DFT results

Task: estimate the DFT-r2SCAN result for a Ga atom (bonded to 4 O; 3.13 Å from the defect) at interstitial H (charge -1; as H on metal; nearest metals In at 1.9 Å, In at 1.9 Å, Zn at 2.9 Å, Ga at 3.1 Å and Zn at 3.7 Å) in amorphous InGaZnO₄ quenched at 270 K/ps (remark: such values missed their lab check; a learned potential made the glass; usually not the lowest form at this charge).
Answer: quadrupole coupling C_Q of ⁷¹Ga -21.3 MHz and field-gradient asymmetry η 0.80